Relaxed structures from a DFT study of interstitial O near the interface of SiO2 on the polar faces of 4H-SiC (model 3)

They can include metastable forms and reference structures, such as a clean host or a free molecule. Learned potentials proposed many of the starting structures, and made any amorphous part.

A periodic cell (C91H8O63Si119, charge -1, net moment 1 μB), relaxed in r2SCAN:
281
Lattice="11.0972 0 0 -0.4268 11.089 0 -0.2774 0.1456 26.3739" pbc="T T T"
C 4.117 4.495 0.589
C 3.268 7.484 0.571
C 0.033 0.052 0.737
C 8.027 0.788 0.66
C 5.025 1.526 0.685
C 1.953 2.183 0.739
C 10.124 3.012 0.716
C 7.131 3.765 0.663
C 1.149 5.221 0.73
C 6.307 6.709 0.746
C 5.504 9.646 0.663
C 9.292 5.967 0.78
C 0.328 8.173 0.778
C 8.505 8.982 0.808
C 2.411 10.41 0.83
Si 3.711 2.752 1.222
Si 2.861 5.739 1.25
Si 9.767 1.263 1.264
Si 6.733 2.028 1.296
Si 0.721 3.498 1.323
Si 8.843 4.242 1.31
Si 5.844 4.981 1.29
Si 8.024 7.204 1.331
Si 5.006 7.941 1.286
Si 4.185 10.885 1.27
Si -0.11 6.456 1.354
Si 2.025 8.657 1.36
Si 10.224 9.446 1.395
Si 7.169 10.184 1.357
Si 1.62 0.544 1.609
C 9.725 1.276 3.188
C 6.722 2.021 3.186
C 3.718 2.76 3.152
C 0.742 3.498 3.216
C 8.85 4.236 3.203
C 5.854 4.979 3.181
C 2.88 5.73 3.163
C -0.102 6.459 3.238
C 8.011 7.216 3.217
C 5.005 7.941 3.184
C 2.035 8.665 3.247
C 7.16 10.163 3.229
C 4.165 10.888 3.186
C 10.172 9.425 3.271
C 1.61 0.543 3.398
Si 6.296 0.298 3.84
Si 8.434 2.509 3.828
Si 5.432 3.255 3.81
Si 2.454 4 3.818
Si 7.571 5.474 3.827
Si 4.579 6.215 3.821
Si 6.718 8.432 3.839
Si 3.34 1.047 3.876
Si 0.307 1.792 3.897
Si 10.56 4.735 3.851
Si 1.606 6.943 3.861
Si 9.721 7.696 3.869
Si 3.738 9.168 3.851
Si 0.763 9.885 3.936
Si 8.874 10.652 3.864
C 6.297 0.294 5.732
C 8.432 2.511 5.726
C 5.439 3.255 5.71
C 2.459 3.999 5.721
C 10.568 4.738 5.743
C 7.574 5.475 5.722
C 4.584 6.217 5.717
C 6.718 8.429 5.732
C 3.736 9.173 5.745
C 3.325 1.044 5.762
C 0.316 1.786 5.776
C 1.608 6.95 5.752
C 9.715 7.695 5.758
C 0.757 9.9 5.807
C 8.864 10.647 5.755
Si 6.72 2.021 6.349
Si 5.862 4.983 6.345
Si 1.607 0.552 6.402
Si 9.709 1.284 6.38
Si 3.738 2.772 6.366
Si 0.754 3.513 6.381
Si 8.859 4.242 6.353
Si 2.885 5.72 6.369
Si -0.099 6.464 6.382
Si 8.004 7.2 6.363
Si 5.011 7.937 6.367
Si 2.037 8.669 6.404
Si 10.139 9.415 6.408
Si 7.152 10.149 6.37
Si 4.168 10.894 6.381
C 6.717 2.017 8.231
C 3.731 2.77 8.245
C 8.867 4.247 8.23
C 5.859 4.984 8.228
C 8.009 7.202 8.243
C 1.601 0.553 8.292
C 9.712 1.279 8.252
C 0.758 3.512 8.266
C 2.881 5.723 8.255
C -0.095 6.474 8.268
C 5.009 7.935 8.252
C 2.032 8.675 8.288
C 10.14 9.42 8.295
C 7.152 10.143 8.256
C 4.159 10.892 8.26
Si 7.151 3.752 8.837
Si 10.984 0.059 8.934
Si 8.008 0.784 8.873
Si 4.999 1.536 8.88
Si 2.038 2.281 8.922
Si 10.142 3.002 8.876
Si 4.149 4.486 8.889
Si 1.177 5.239 8.908
Si 9.295 5.978 8.879
Si 6.304 6.711 8.868
Si 3.305 7.438 8.916
Si 0.325 8.195 8.942
Si 8.437 8.915 8.921
Si 5.44 9.66 8.891
Si 2.455 10.401 8.919
C 8.006 0.775 10.747
C 10.142 2.993 10.749
C 7.155 3.754 10.697
C 6.311 6.714 10.742
C 10.976 0.066 10.839
C 4.989 1.536 10.763
C 2.039 2.287 10.822
C 4.14 4.486 10.778
C 1.173 5.245 10.797
C 9.311 5.983 10.76
C 3.298 7.435 10.815
C 8.446 8.905 10.828
C 5.435 9.658 10.776
C 2.45 10.406 10.808
C 0.33 8.21 10.855
Si 6.717 2.023 11.298
Si 8.874 4.245 11.315
Si 5.867 4.984 11.312
Si 1.599 0.558 11.448
Si 0.733 3.519 11.411
Si 8.018 7.158 11.438
Si 5.018 7.922 11.393
Si 7.15 10.143 11.397
Si 4.158 10.897 11.415
Si 9.675 1.301 11.459
Si 3.75 2.778 11.489
Si 2.869 5.707 11.469
Si -0.09 6.477 11.461
Si 2.047 8.692 11.487
Si 10.14 9.437 11.512
C 6.712 2.002 13.106
C 8.897 4.258 13.13
C 5.85 4.99 13.124
C 1.596 0.578 13.312
C 0.704 3.534 13.264
C 5.026 7.89 13.262
C 7.138 10.121 13.268
C 4.171 10.898 13.308
C 9.635 1.319 13.404
C 2.867 5.696 13.4
C -0.068 6.489 13.37
C 8.021 7.114 13.361
C 2.078 8.712 13.409
C 3.775 2.788 13.468
C 10.142 9.458 13.458
Si 6.313 0.339 13.787
Si 6.738 8.36 13.846
Si 0.285 1.828 13.907
Si 8.284 2.663 13.878
Si 5.633 3.305 13.903
Si 10.513 4.758 13.893
Si 7.532 5.267 13.885
Si 4.624 6.146 13.859
Si 3.315 1.035 13.967
Si 1.646 6.988 14.026
Si 9.713 7.684 14.01
Si 3.844 9.162 13.97
Si 0.797 9.973 14.043
Si 8.783 10.67 14.011
Si 2.365 3.958 14.056
C 7.156 3.739 15.115
O 6.441 0.552 15.403
O 0.333 1.939 15.489
O 10.156 4.881 15.499
O 4.846 5.946 15.47
H 9.701 7.667 15.491
O 6.7 8.258 15.47
O 3.25 0.876 15.593
O 1.979 3.842 15.633
O 4.219 9.132 15.599
O 8.451 10.66 15.642
O 1.762 7.156 15.662
O 0.995 10.104 15.682
H 7.166 3.74 16.2
Si 5.54 8.738 16.499
Si 7.106 11.091 16.462
Si 1.832 11.167 16.627
Si 1.197 2.666 16.772
Si 10.483 4.829 17.088
Si 4.709 6.034 17.072
Si 1.846 6.695 17.215
O 6.291 9.942 17.289
O 1.331 1.098 17.446
O 7.914 1.188 17.467
O -0.157 3.357 17.476
O 0.584 5.801 17.509
O 3.188 5.872 17.505
O 5.222 7.52 17.509
O 2.478 3.051 17.784
O 5.532 4.86 17.795
O 2.749 10.473 17.771
O 9.306 5.513 18.002
O 1.814 7.825 18.382
Si 7.623 1.675 18.955
O 7.096 3.199 18.988
Si 5.769 4.103 19.199
Si 9.637 6.272 19.413
O 10.519 7.65 19.418
Si 2.602 10.524 19.38
O 6.536 0.709 19.694
O 4.567 3.16 19.692
Si 0.929 8.206 19.689
O 9.011 1.591 19.786
O 1.191 9.81 19.827
O 3.86 9.616 19.9
O 3.101 0.925 20.032
O 8.205 6.706 20.015
O 6.028 5.224 20.336
O 10.416 5.173 20.341
O 5.897 7.874 20.497
Si 3.866 2.162 20.749
Si 6.799 6.566 20.775
Si 4.795 8.937 21.022
O 1.38 7.597 21.143
Si 6.285 0.601 21.304
Si 9.06 1.689 21.386
O 5.013 1.503 21.704
O 2.927 3.027 21.744
O 5.612 10.15 21.746
O 9.427 3.184 21.833
Si 10.366 4.495 21.799
O 10.134 0.658 22.006
O 7.612 1.236 21.992
O 3.833 8.13 22.036
O 2.831 5.688 22.084
Si 2.49 7.265 22.269
O 0.707 4.153 22.426
O 7.122 6.407 22.365
Si 2.311 4.243 22.597
O 9.656 5.558 22.775
O 8.737 9.634 23.251
Si 8.267 6 23.416
Si 9.501 11.053 23.438
O 2.027 7.587 23.835
O -0.127 11.005 24.111
O 2.71 4.183 24.191
O 8.676 7.275 24.309
Si 8.06 8.735 24.414
O 9.037 0.826 24.467
O 7.77 4.915 24.483
O 6.453 8.613 24.521
O 5.281 4.127 24.598
O 7.15 2.431 24.656
O 3.961 9.111 24.675
O 5.963 11.102 24.657
O 4.086 6.403 24.751
Si 3.169 7.728 25.029
Si 3.916 4.818 25.09
Si 7.595 0.991 25.18
Si 6.762 3.88 25.182
Si 5.386 9.673 25.18
Si 0.819 0.389 25.554
O 1.358 1.964 25.692
O 8.542 9.436 25.784
O 1.745 10.548 25.779
H 4.754 1.654 25.96
H 9.88 3.181 25.991
H 0.817 5.359 26.005
H 6.05 6.853 26.025
H 9.048 6.127 26.065
H 0.049 8.331 26.054

A periodic cell (C91H8O63Si119, charge -1, net moment 1 μB), relaxed in r2SCAN:
281
Lattice="11.0972 0 0 -0.4268 11.089 0 -0.2774 0.1456 26.3739" pbc="T T T"
C 4.127 4.501 0.6
C 3.273 7.489 0.577
C 0.038 0.056 0.738
C 8.033 0.792 0.661
C 5.03 1.529 0.688
C 1.959 2.188 0.741
C 10.13 3.016 0.718
C 7.136 3.768 0.669
C 1.155 5.225 0.733
C 5.509 9.65 0.666
C 9.298 5.971 0.782
C 6.313 6.713 0.75
C 0.332 8.177 0.78
C 8.51 8.986 0.809
C 2.415 10.414 0.831
Si 3.716 2.757 1.225
Si 9.772 1.267 1.265
Si 6.738 2.031 1.299
Si 0.726 3.501 1.325
Si 8.849 4.246 1.312
Si 5.851 4.985 1.298
Si 2.867 5.744 1.255
Si 8.029 7.208 1.333
Si 5.012 7.945 1.289
Si 4.189 10.888 1.272
Si -0.104 6.46 1.357
Si 2.029 8.661 1.363
Si 10.228 9.45 1.396
Si 7.174 10.188 1.358
Si 1.625 0.548 1.61
C 9.728 1.279 3.19
C 6.726 2.024 3.188
C 3.722 2.763 3.154
C 0.746 3.501 3.218
C 8.854 4.239 3.206
C 5.859 4.983 3.186
C 2.884 5.733 3.168
C -0.098 6.462 3.24
C 8.016 7.219 3.219
C 5.009 7.944 3.187
C 2.038 8.668 3.25
C 7.164 10.166 3.23
C 4.168 10.891 3.188
C 10.175 9.428 3.272
C 1.613 0.546 3.399
Si 6.3 0.3 3.841
Si 8.438 2.511 3.83
Si 5.436 3.257 3.813
Si 2.458 4.003 3.82
Si 7.576 5.477 3.831
Si 4.583 6.218 3.824
Si 6.723 8.435 3.841
Si 3.343 1.05 3.878
Si 0.31 1.795 3.899
Si 10.564 4.738 3.853
Si 1.61 6.946 3.863
Si 9.725 7.698 3.871
Si 3.742 9.171 3.853
Si 0.766 9.888 3.937
Si 8.878 10.655 3.866
C 6.3 0.296 5.733
C 8.434 2.513 5.728
C 5.441 3.256 5.712
C 2.461 4 5.723
C 10.57 4.74 5.745
C 7.577 5.476 5.726
C 4.586 6.218 5.72
C 6.721 8.43 5.733
C 3.739 9.175 5.747
C 3.327 1.046 5.763
C 0.318 1.788 5.777
C 1.61 6.951 5.754
C 9.718 7.696 5.76
C 0.759 9.902 5.808
C 8.867 10.649 5.756
Si 5.864 4.985 6.346
Si 1.608 0.554 6.403
Si 9.71 1.286 6.382
Si 6.722 2.022 6.351
Si 3.74 2.773 6.367
Si 0.756 3.514 6.382
Si 8.862 4.244 6.356
Si 2.886 5.72 6.37
Si -0.097 6.465 6.384
Si 8.006 7.201 6.365
Si 5.014 7.938 6.367
Si 2.039 8.671 6.405
Si 10.141 9.416 6.409
Si 7.154 10.151 6.371
Si 4.17 10.895 6.381
C 6.718 2.017 8.232
C 3.732 2.77 8.245
C 8.869 4.247 8.235
C 5.861 4.985 8.229
C 8.011 7.203 8.245
C 1.601 0.555 8.292
C 9.712 1.281 8.254
C 0.759 3.513 8.268
C 2.882 5.722 8.256
C -0.093 6.474 8.269
C 5.011 7.936 8.251
C 2.033 8.676 8.288
C 10.14 9.42 8.294
C 7.153 10.143 8.257
C 4.161 10.893 8.259
Si 7.152 3.752 8.839
Si 10.983 0.058 8.932
Si 8.008 0.784 8.874
Si 5 1.536 8.881
Si 2.038 2.283 8.922
Si 10.144 3.002 8.88
Si 4.151 4.485 8.889
Si 1.177 5.239 8.91
Si 9.296 5.979 8.882
Si 6.305 6.712 8.869
Si 3.308 7.439 8.913
Si 0.326 8.196 8.941
Si 8.438 8.916 8.921
Si 5.44 9.661 8.892
Si 2.456 10.404 8.917
C 8.004 0.774 10.749
C 7.154 3.753 10.699
C 6.311 6.714 10.744
C 10.972 0.065 10.834
C 4.989 1.534 10.763
C 2.039 2.289 10.824
C 10.144 2.993 10.757
C 4.141 4.483 10.778
C 1.172 5.242 10.803
C 9.312 5.983 10.763
C 3.3 7.434 10.807
C 8.444 8.905 10.828
C 5.433 9.657 10.776
C 2.45 10.409 10.802
C 0.33 8.21 10.851
Si 6.715 2.021 11.3
Si 8.873 4.246 11.314
Si 5.866 4.984 11.314
Si 1.594 0.558 11.443
Si 0.736 3.517 11.42
Si 8.017 7.159 11.44
Si 5.017 7.922 11.395
Si 7.147 10.14 11.401
Si 4.156 10.897 11.419
Si 9.672 1.297 11.456
Si 3.751 2.773 11.491
Si 2.872 5.708 11.46
Si -0.089 6.48 11.463
Si 2.05 8.694 11.474
Si 10.139 9.436 11.513
C 6.709 2 13.108
C 8.895 4.257 13.13
C 5.847 4.989 13.128
C 1.581 0.58 13.297
C 0.708 3.53 13.294
C 5.022 7.891 13.265
C 7.133 10.118 13.271
C 4.167 10.899 13.306
C 9.629 1.316 13.405
C 2.869 5.695 13.389
C -0.064 6.492 13.379
C 8.02 7.113 13.363
C 2.084 8.714 13.374
C 3.774 2.777 13.473
C 10.141 9.457 13.453
Si 6.306 0.336 13.793
Si 0.277 1.805 13.89
Si 8.277 2.661 13.878
Si 5.631 3.302 13.905
Si 10.504 4.766 13.885
Si 7.528 5.269 13.885
Si 4.622 6.149 13.859
Si 6.733 8.357 13.852
Si 3.295 1.012 13.996
Si 2.393 3.963 14.029
Si 1.663 7.008 14.008
Si 9.712 7.692 14.01
Si 3.835 9.17 13.975
Si 0.811 9.969 14.047
Si 8.78 10.661 14.012
C 7.154 3.74 15.117
O 6.442 0.555 15.407
O 0.295 1.917 15.505
O 10.139 4.848 15.501
O 4.806 5.933 15.475
H 9.699 7.668 15.492
O 6.694 8.237 15.477
O 3.174 0.818 15.58
O 1.865 7.21 15.63
O 4.226 9.133 15.596
O 1.083 10.069 15.637
O 8.446 10.659 15.639
O 2.066 3.856 15.659
H 7.161 3.738 16.202
Si 5.534 8.738 16.501
Si 7.108 11.089 16.467
Si 1.16 2.793 16.577
Si 2.085 0.195 16.77
Si 10.491 4.953 17.076
Si 4.664 6.039 17.074
Si 1.859 6.817 17.198
O 6.299 9.934 17.289
O 0.502 6.041 17.398
O 7.908 1.194 17.47
O 2.025 1.805 17.46
O 0.053 3.55 17.502
O 3.132 5.882 17.517
O 5.191 7.518 17.508
O 0.152 11.058 17.489
O 5.47 4.85 17.792
O 2.739 10.605 17.828
O 9.306 5.522 18.037
O 1.843 7.895 18.405
Si 7.614 1.677 18.958
O 7.037 3.186 18.991
Si 5.722 4.104 19.2
Si 9.647 6.297 19.448
O 10.534 7.669 19.447
Si 2.621 10.544 19.419
O 6.556 0.693 19.709
O 4.48 3.186 19.669
Si 0.945 8.233 19.723
O 9.009 1.644 19.781
O 3.907 9.635 19.887
O 8.209 6.704 20.047
O 1.253 9.808 19.957
O 3.109 0.918 20.145
O 6.007 5.234 20.321
O 10.436 5.183 20.348
O 5.912 7.888 20.53
Si 3.875 2.177 20.793
Si 6.791 6.563 20.79
Si 4.804 8.959 21.033
O 1.384 7.541 21.148
Si 6.309 0.616 21.32
Si 9.084 1.702 21.383
O 5.081 1.582 21.711
O 2.947 3.039 21.798
O 9.464 3.19 21.847
Si 10.385 4.512 21.812
O 5.604 10.175 21.777
O 10.152 0.66 21.997
O 7.645 1.238 21.999
O 3.827 8.156 22.038
O 2.881 5.693 22.114
Si 2.504 7.267 22.277
O 0.728 4.191 22.442
O 7.106 6.373 22.378
Si 2.33 4.263 22.633
O 9.657 5.571 22.775
O 8.741 9.641 23.249
Si 8.266 5.997 23.424
Si 9.509 11.059 23.431
O 2.035 7.587 23.843
O -0.123 11.01 24.111
O 2.709 4.201 24.229
O 8.67 7.281 24.305
Si 8.062 8.743 24.413
O 9.043 0.832 24.464
O 7.789 4.912 24.499
O 6.455 8.621 24.52
O 5.29 4.139 24.605
O 7.152 2.434 24.659
O 3.963 9.121 24.681
O 5.968 11.109 24.66
O 4.102 6.416 24.764
Si 3.176 7.735 25.036
Si 3.929 4.833 25.108
Si 7.603 0.995 25.181
Si 6.769 3.883 25.189
Si 5.389 9.68 25.182
Si 0.823 0.392 25.555
O 1.363 1.967 25.694
O 8.546 9.44 25.784
O 1.748 10.55 25.78
H 4.759 1.658 25.962
H 9.884 3.185 25.993
H 0.826 5.364 26.008
H 6.055 6.856 26.029
H 9.054 6.131 26.067
H 0.054 8.334 26.056

A periodic cell (C91H8O63Si119), relaxed in r2SCAN:
281
Lattice="11.0972 0 0 -0.4268 11.089 0 -0.2774 0.1456 26.3739" pbc="T T T"
C 4.121 4.506 0.627
C 3.276 7.491 0.589
C 0.039 0.057 0.737
C 8.032 0.798 0.655
C 5.025 1.531 0.69
C 1.958 2.189 0.743
C 10.127 3.017 0.716
C 7.127 3.773 0.66
C 1.154 5.228 0.739
C 5.51 9.654 0.669
C 9.296 5.967 0.79
C 6.313 6.716 0.755
C 0.331 8.176 0.783
C 8.51 8.996 0.82
C 2.414 10.414 0.831
Si 3.713 2.756 1.234
Si 9.771 1.268 1.262
Si 6.735 2.034 1.295
Si 0.724 3.503 1.324
Si 8.843 4.244 1.31
Si 5.849 4.99 1.305
Si 2.862 5.747 1.271
Si 8.03 7.21 1.333
Si 5.015 7.949 1.296
Si 4.187 10.889 1.273
Si -0.107 6.46 1.361
Si 2.027 8.662 1.367
Si 10.23 9.452 1.4
Si 7.173 10.195 1.363
Si 1.624 0.549 1.61
C 9.727 1.277 3.188
C 6.724 2.024 3.186
C 3.719 2.761 3.16
C 0.744 3.5 3.218
C 8.85 4.237 3.204
C 5.858 4.983 3.191
C 2.88 5.734 3.178
C -0.1 6.461 3.244
C 8.015 7.22 3.22
C 5.008 7.944 3.191
C 7.162 10.167 3.233
C 4.165 10.889 3.189
C 2.036 8.667 3.253
C 10.176 9.427 3.276
C 1.612 0.544 3.4
Si 6.297 0.3 3.839
Si 8.436 2.509 3.826
Si 5.434 3.257 3.811
Si 2.454 4.002 3.821
Si 10.561 4.736 3.85
Si 7.575 5.477 3.829
Si 4.581 6.217 3.826
Si 6.721 8.434 3.84
Si 3.341 1.048 3.877
Si 0.308 1.794 3.895
Si 1.606 6.946 3.867
Si 9.723 7.697 3.871
Si 3.74 9.17 3.853
Si 0.765 9.887 3.937
Si 8.877 10.654 3.863
C 6.296 0.292 5.732
C 8.433 2.509 5.725
C 5.439 3.254 5.711
C 2.458 3.998 5.725
C 10.568 4.736 5.745
C 7.575 5.473 5.725
C 4.583 6.214 5.722
C 6.718 8.425 5.734
C 3.736 9.17 5.748
C 3.325 1.042 5.763
C 0.317 1.785 5.776
C 1.607 6.948 5.758
C 9.716 7.692 5.762
C 0.758 9.898 5.81
C 8.866 10.645 5.755
Si 6.72 2.019 6.341
Si 8.86 4.24 6.349
Si 5.862 4.981 6.342
Si 1.607 0.55 6.397
Si 9.709 1.282 6.375
Si 3.738 2.771 6.361
Si 0.753 3.511 6.377
Si 2.883 5.718 6.369
Si -0.1 6.461 6.383
Si 8.004 7.197 6.361
Si 5.01 7.933 6.365
Si 2.037 8.666 6.404
Si 10.139 9.412 6.405
Si 7.152 10.146 6.362
Si 4.168 10.891 6.375
C 9.711 1.274 8.249
C 6.715 2.013 8.222
C 3.728 2.767 8.242
C 8.867 4.243 8.23
C 5.858 4.979 8.228
C 8.008 7.196 8.245
C 7.151 10.134 8.248
C 1.6 0.548 8.29
C 0.757 3.508 8.267
C 2.878 5.717 8.26
C -0.096 6.468 8.274
C 5.005 7.927 8.253
C 2.03 8.667 8.293
C 10.139 9.412 8.295
C 4.157 10.885 8.257
Si 7.151 3.746 8.827
Si 10.983 0.05 8.922
Si 8.002 0.775 8.853
Si 4.998 1.531 8.863
Si 2.035 2.276 8.912
Si 10.141 2.997 8.867
Si 4.147 4.482 8.882
Si 1.176 5.233 8.909
Si 9.294 5.973 8.878
Si 6.303 6.706 8.863
Si 3.301 7.43 8.918
Si 0.323 8.188 8.94
Si 8.436 8.908 8.913
Si 5.439 9.651 8.877
Si 2.452 10.394 8.911
C 7.992 0.761 10.723
C 4.985 1.528 10.746
C 10.14 2.985 10.745
C 7.154 3.746 10.689
C 6.309 6.706 10.742
C 2.037 2.279 10.819
C 4.138 4.479 10.777
C 1.17 5.233 10.811
C 9.31 5.976 10.765
C 3.291 7.422 10.829
C 8.443 8.896 10.827
C 5.434 9.642 10.761
C 2.446 10.395 10.804
C 10.546 11.144 10.83
C 0.327 8.2 10.86
Si 6.713 2.014 11.274
Si 8.871 4.238 11.304
Si 5.867 4.974 11.3
Si 1.597 0.549 11.429
Si 9.655 1.283 11.413
Si 0.731 3.506 11.406
Si 8.013 7.151 11.437
Si 5.016 7.912 11.386
Si 7.144 10.13 11.382
Si 4.162 10.885 11.382
Si 3.751 2.769 11.464
Si 2.867 5.69 11.477
Si -0.093 6.47 11.465
Si 2.04 8.684 11.487
Si 10.136 9.427 11.505
C 6.706 1.993 13.082
C 8.896 4.247 13.124
C 5.85 4.976 13.114
C 1.593 0.576 13.309
C 9.598 1.29 13.332
C 0.699 3.507 13.285
C 5.018 7.881 13.259
C 7.127 10.106 13.256
C 4.181 10.882 13.262
C 3.781 2.769 13.45
C 2.866 5.662 13.447
C -0.067 6.478 13.389
C 8.014 7.106 13.371
C 2.069 8.708 13.424
C 10.137 9.449 13.461
Si 6.313 0.333 13.765
Si 0.223 1.781 13.823
Si 8.274 2.646 13.849
Si 3.345 1.01 13.913
Si 5.639 3.292 13.885
Si 10.503 4.747 13.879
Si 7.527 5.256 13.879
Si 4.639 6.136 13.857
Si 6.727 8.353 13.851
Si 3.841 9.164 13.947
Si 2.375 3.894 14.048
Si 1.652 6.98 14.046
Si 9.706 7.676 14.016
Si 0.784 9.976 14.042
Si 8.767 10.656 13.987
C 7.156 3.719 15.103
O 6.444 0.571 15.38
O 0.051 1.836 15.431
O 3.388 0.807 15.535
O 10.188 4.799 15.507
O 4.94 5.966 15.46
H 9.698 7.653 15.5
O 6.676 8.28 15.48
O 4.204 9.188 15.575
O 8.45 10.675 15.623
O 2.016 3.588 15.676
O 1.808 7.148 15.69
O 0.962 10.205 15.686
H 7.167 3.713 16.188
Si 7.11 11.12 16.445
Si 0.974 2.592 16.514
Si 5.512 8.796 16.487
Si 2.348 0.119 16.566
Si 10.496 4.82 17.09
Si 4.769 6.077 17.052
Si 1.931 6.601 17.212
O 1.641 1.375 17.317
O 6.279 9.986 17.28
O 7.944 1.218 17.447
O 3.25 5.699 17.398
O -0.056 3.353 17.503
O 0.626 5.753 17.471
O 5.108 7.603 17.498
O 5.724 5.051 17.83
O 2.648 10.429 17.766
O 9.303 5.432 18.008
O 1.985 7.616 18.475
Si 7.644 1.695 18.939
O 7.099 3.213 18.976
Si 5.942 4.3 19.236
O 10.606 7.484 19.303
Si 9.608 6.224 19.411
Si 2.465 10.319 19.358
O 3.285 1.687 19.563
O 6.553 0.721 19.651
Si 0.976 7.972 19.705
O 9.025 1.639 19.785
O 4.6 3.649 19.814
O 1.098 9.57 19.785
O 3.826 9.586 19.84
O 8.267 6.926 19.947
O 2.538 0.607 20.193
O 10.279 5.114 20.388
O 6.34 5.319 20.405
O 5.899 7.961 20.495
Si 3.98 2.532 20.784
Si 6.918 6.756 20.8
Si 4.754 8.981 21.012
O 1.35 7.442 21.197
Si 6.268 0.656 21.255
Si 9.069 1.668 21.394
O 5.046 1.645 21.605
O 5.501 10.236 21.725
O 2.979 3.107 21.888
O 9.459 3.131 21.921
Si 10.334 4.477 21.868
O 10.123 0.6 21.975
O 7.603 1.234 21.964
O 3.788 8.175 22.016
O 2.917 5.701 22.179
Si 2.5 7.257 22.325
O 0.717 4.22 22.427
O 7.256 6.672 22.38
Si 2.3 4.306 22.707
O 9.639 5.525 22.861
O 8.764 9.607 23.259
Si 9.513 11.036 23.432
Si 8.275 6.071 23.472
O 2.039 7.595 23.876
O -0.117 11.02 24.105
O 2.624 4.246 24.306
O 9.032 0.821 24.436
O 7.614 5.001 24.449
O 8.735 7.291 24.413
Si 8.086 8.746 24.448
O 6.478 8.628 24.533
O 7.195 2.463 24.647
O 5.208 4.047 24.626
O 3.984 9.106 24.68
O 5.96 11.122 24.658
O 4.111 6.403 24.779
Si 3.899 4.826 25.147
Si 3.193 7.73 25.063
Si 7.604 1.006 25.172
Si 6.719 3.885 25.18
Si 5.402 9.686 25.189
Si 0.828 0.391 25.555
O 1.369 1.965 25.696
O 8.543 9.486 25.801
O 1.749 10.544 25.78
H 4.747 1.66 25.965
H 9.883 3.184 25.991
H 0.829 5.371 26.014
H 6.054 6.856 26.035
H 9.059 6.128 26.077
H 0.053 8.332 26.059
